Calculated properties

According to r2SCAN, a dilute Co impurity in Bi2Ir2O7 pyrochlore (remark: it replaces Bi) has a solution energy E_sol at solute saturation of 0.04 eV, a solute-induced volume change of -9.4 Å³ per solute atom and an impurity moment μ_imp of 2.5 μ_B.